First-principles data

TiGe (space group Pnma), (001) surface
functional: r2SCAN
remark: on (001), O next to Ti, H to Ge and Ti
barrier to splitting adsorbed H2O in r2SCAN: 0.65 eV
energy of H2O's fragments side by side in r2SCAN: -1.22 eV

tetragonal Ti2CuSb3 (space group P-4m2), (001) surface
functional: r2SCAN
remark: on (001), O next to Ti, H to Sb
barrier to splitting adsorbed H2O in r2SCAN: 1.06 eV
barrier to splitting gaseous H2O in r2SCAN: 0.79 eV
energy of H2O's fragments side by side in r2SCAN: 0.08 eV
transition-state energy for splitting H2O in r2SCAN: 0.794 eV